First-principles data

| formula | symmetry | case | functional | result | lab value |
|---|---|---|---|---|---|
| cubic Na3PS4 (001) | - | 17.3 Å film | PBE+D3(BJ) | electron affinity 3.4 eV | - |
| α-quartz GeO2 (0001) | P3_221 | 9.5 Å film | PBEsol | calculated smallest direct gap 2.812 eV | bulk GeO2 (hexagonal, quartz type, P3121): band gap = 6.6 eV |